According to HSE06 on r²SCAN geometries, an O atom (bonded to 1 In and 2 Ga; to 2 In and 2 Ga without the defect; 3.88 Å from the defect) at an O vacancy holding one H (charge -1; as H on metal; the missing O was bonded to 1 In, 1 Ga and 2 Zn; nearest metals Ga at 1.9 Å, Zn at 2.4 Å, Zn at 2.5 Å, In at 2.9 Å and Ga at 3.4 Å) in a-InGaZnO4 obtained at a quenching rate of 270 K ps⁻¹ (remark: such values missed their lab check; a learned potential made the glass; it may ionize in a larger cell; metals trap two of the electrons, and in HSE06 such forms are almost never as stable as charge +1) has a quadrupole coupling C_Q of ¹⁷O of 4.79 MHz.
According to DFT (r2SCAN), an O atom (neighbours Ga at 1.88 Å (which has 4 O), In at 2.14 Å (5 O), In at 2.19 Å (6 O), In at 2.28 Å (5 O); 2.76 Å from the defect) at interstitial H (charge -1; as H on metal; nearest metals In at 1.8 Å, In at 2.1 Å, In at 2.9 Å, In at 2.9 Å and In at 3.2 Å) in In-Ga-Zn oxide (amorphous, 10:1:1 metal atomic ratio) (remark: such values missed their lab check; a learned potential made the glass; usually not the lowest form at this charge) has a quadrupole coupling C_Q of ¹⁷O of 2.59 MHz and a field-gradient asymmetry η of 0.84.
At the LAK on r²SCAN geometries level, an O atom (bonded to 2 In, 1 Ga and 1 Zn at 1.88 to 2.36 Å) in In-Ga-Zn oxide (amorphous, 2:2:1 metal atomic ratio) (defect-free, melt-quenched sample 2) (remark: such values missed their lab check; a learned potential made the glass) shows a quadrupole coupling C_Q of ¹⁷O of -2.36 MHz.
According to LAK on r²SCAN geometries, an O atom (bonded to 4 In; 2.72 Å from the defect) at interstitial H (charge -1; as H on metal; nearest metals In at 1.9 Å, In at 2.0 Å, In at 2.9 Å, In at 3.0 Å and In at 3.2 Å) in amorphous In2O3 (remark: such values missed their lab check; a learned potential made the glass; usually not the lowest form at this charge; the sign means little, as η is near 1) has a quadrupole coupling C_Q of ¹⁷O of -0.49 MHz.
According to LAK on r²SCAN geometries, an O atom (bonded to 2 In, 1 Ga and 1 Zn at 1.86 to 2.27 Å) in In-Ga-Zn oxide (amorphous, 4:2:3 metal atomic ratio) (defect-free, melt-quenched sample 1) (remark: such values missed their lab check; a learned potential made the glass) has a quadrupole coupling C_Q of ¹⁷O of 2.97 MHz.
At the LAK on r²SCAN geometries level, an O atom (bonded to 2 In and 1 Ga at 1.79 to 2.13 Å) in In-Ga-Zn oxide (amorphous, 2:1:1 metal atomic ratio) (defect-free, melt-quenched sample 5) (remark: such values missed their lab check; a learned potential made the glass) shows a quadrupole coupling C_Q of ¹⁷O of 4.43 MHz.